With r2SCANh, we obtain for Ba2 Cr1 O6 Ru1 [P6̄m2] a r²SCANh bandgap E$_g$ of 1.59 eV and an E$_g$,dir − E$_g$ (r2SCANh) of 0.01 eV.